At the r2SCAN+rVV10 level, C₉H₁₈N₄O₅ (P2₁, No. 4) shows a number of electrons in occupied 2p states per N atom of 3.7 and an occupied N 2p band center relative to the valence band maximum of -5.85 eV.
At the DFT (r2SCAN) level, TiMnAs (P6̄2m, No. 189) shows a number of electrons in occupied 3d states per Ti atom of 3.1, a mean energy of the filled titanium 3d states measured from the Fermi level of -1.95 eV, a number of electrons in occupied 3d states per Mn atom of 5.8, a mean energy of the filled manganese 3d states measured from the Fermi level of -2.48 eV, a number of electrons in occupied 4s states per As atom of 1.5 and a mean energy of the filled arsenic 4s states measured from the Fermi level of -12.48 eV.
According to DFT (r2SCAN), Zr₃Ti₃GeSi₂ (P6̄2m, No. 189) has a number of electrons in occupied 4d states per Zr atom of 3.2, a mean energy of the filled zirconium 4d states measured from the Fermi level of -1.57 eV, a number of electrons in occupied 3d states per Ti atom of 2.9, a mean energy of the filled titanium 3d states measured from the Fermi level of -1.27 eV, a number of electrons in occupied 4s states per Ge atom of 1.3 and a mean energy of the filled germanium 4s states measured from the Fermi level of -9.08 eV.
At the DFT (r2SCAN) level, SrRh6P4 (P-6m2) shows a number of electrons in occupied 4d states per Rh atom of 8.3, a mean energy of the filled rhodium 4d states measured from the Fermi level of -3.27 eV, a number of electrons in occupied 3p states per P atom of 3.5 and a mean energy of the filled phosphorus 3p states measured from the Fermi level of -5.26 eV.